amorphous In-Ga-Zn oxide (In:Ga:Zn = 2:3:1), O atom (bonded to 1 In and 2 Ga at 1.85 to 2.10 Å), defect-free, quenched sample 7 by r2SCAN meta-GGA (remark: such values missed their lab check; a learned potential made the glass) → ¹⁷O quadrupole coupling C_Q (eQV_zz/h) 4.58 MHz, η (EFG) 0.67
amorphous InGaZnO4, O atom (bonded to 2 In, 1 Ga and 1 Zn; 3.42 Å from the defect) at an O vacancy with one H 3.4 Å away (charge -1; as H on metal; the missing O was bonded to 3 In and 1 Ga; the metals nearest to the vacant site are Ga at 1.5 Å, Zn at 1.9 Å, Ga at 2.2 Å, Zn at 3.2 Å and Ga at 3.3 Å) by r2SCAN meta-GGA (remark: such values missed their lab check; a learned potential made the glass; metals trap two of the electrons, and in HSE06 such forms are almost never as stable as charge +1; the sign means little, as η is near 1) → ¹⁷O quadrupole coupling C_Q (eQV_zz/h) -2.16 MHz, η (EFG) 0.94